First-principles data

formula, space group, case, theory, remark, result
V7W2Mo2, C2/m, "(001) surface, 17.1 Å film", r2SCAN+rVV10, doubtful: it includes the strain energy of another functional's geometry, surface energy γ 3.36 J m⁻²
ScIrGa2, #63, -, DFT-PBEsol, -, lowest zone-centre optic mode frequency (negative when imaginary) 65.00 cm-1
Zr6N5 (110), #12, 4.6-Å-thick slab, r2SCAN+SOC, doubtful: it includes the strain energy of another functional's geometry, surface energy γ 2.26 J m⁻²
Rh3Pt, I4/mmm, "(100) surface, 7.6 Å film", DFT-HSE06, doubtful: it includes the strain energy of another functional's geometry, surface energy γ 2.58 J m⁻²
Al2B3P4As, #160, "silicon replacing phosphorus (Si_P) (next to 3 B), sublattice concentration 1/16", DFT-r2SCAN, -, computed maximum gap around the Fermi energy 0.691 eV; computed HOMO-LUMO gap 0.000 eV
Co2Pt2Ni5, #12, -, DFT-PBEsol, -, longitudinal wave speed cL in a polycrystal 5.500 km s⁻¹; shear sound speed (polycrystalline) 2.926 km s⁻¹; Debye temperature from elastic wave velocities 430.4 K
CuInSiTe4, I-4, "Co substituting for Cu, 1 in 5", PBEsol+DMFT, -, largest paramagnetic-state d-shell local moment at long times 1.910 Bohr magnetons; largest equal-time local magnetic moment of any d shell 1.988 Bohr magnetons
V6IrAu, #200, -, DFT-HSE06, -, E_form -0.32 eV atom⁻¹
HfZrCoSi2, C2/m, "(010) surface, 5.8 Å film", BEEF-vdW, -, work function φ 4.34 eV
Pb2Cd2Sn4Te7S, #8, -, DFT-PBEsol, -, mixing energy relative to PbCdSn2Te4 and PbCdSn2S4 in the Imma structure 15.09 meV/atom
Hg3Zn3Se2Te4, Pmm2, "neutral Zn-on-Hg antisite (site 2 of 3), 24-atom cell, from the pure elements", DFT-r2SCAN, -, ΔEf -0.91 eV
Mg3MnN3, #63, -, DFT-HSE06, -, lattice parameter along the a axis 7.775 Å; b-axis length 9.652 Å; cell parameter along the c axis 4.297 Å
BeSiP2, I-42d, -, MACE-MPA-0+D3(BJ) (machine-learned potential), -, V/N 16.1 Å³ per atom
La2RhZn3, #25, "palladium replacing rhodium (Pd_Rh), sublattice concentration 1/4", optB88-vdW, -, average DOS within approximately ±0.4 eV of the Fermi level 0.745 states/eV per atom
vysotskite (PdS), -, "chromium replacing palladium (Cr_Pd) (site 2 of 3), sublattice concentration 1/16", DFT-r2SCAN, -, total spin magnetic moment of the cell 4 Bohr magnetons; largest on-site spin moment 3.451 Bohr magnetons
Cd3Hg2Zn3S8, P3m1, "neutral S vacancy (site 6 of 8), 48-atom cell", DFT-r2SCAN, -, computed maximum gap around the Fermi energy 0.964 eV; computed HOMO-LUMO gap 0.964 eV